Computed values

CaYCuS3 (Cmcm, #63) was studied in r²SCAN, where its average energy of the polar longitudinal-optic modes equals 36 meV.

CaCu2O4 (I41/a, #88) was studied in r²SCAN, where its average energy of the polar longitudinal-optic modes equals 49 meV.